Simulation summary

Crystal	Symmetry	System	Functional	Result
Li2ZnSnS4	Pmn2_1	-	MACE-MPA-0 (machine-learned potential)	lowest optical-branch frequency at the BZ center (negative for an imaginary mode) 57.41 cm-1
KTlBr2	P-3m1	-	PBE	lowest optical-branch frequency at the BZ center (negative for an imaginary mode) 32.39 cm-1; direction-averaged optical dielectric constant 3.355
chromium oxide bromide	-	2D sheet	PBEsol	lowest optical-branch frequency at the BZ center (negative for an imaginary mode) 53.59 cm-1
SiGe	Ama2	uniaxial ε_[010] = +2%, ε_⊥ = 0	MACE-MPA-0 (machine-learned potential)	lowest optical-branch frequency at the BZ center (negative for an imaginary mode) 83.93 cm-1
spinel trisilicon tetranitride	-	-	MACE-MPA-0 (machine-learned potential)	lowest optical-branch frequency at the BZ center (negative for an imaginary mode) 305.5 cm-1
RbGeBr2I	P4/mmm	-	PBE+D3(BJ)	lowest optical-branch frequency at the BZ center (negative for an imaginary mode) -60.60 cm-1
NaBiNb2O6	P4mm	-	MACE-MPA-0 (machine-learned potential)	lowest optical-branch frequency at the BZ center (negative for an imaginary mode) 33.90 cm-1
InGa3As3Sb	Amm2	under +3% shear between [010] and [100]	PBEsol	lowest optical-branch frequency at the BZ center (negative for an imaginary mode) 43.51 cm-1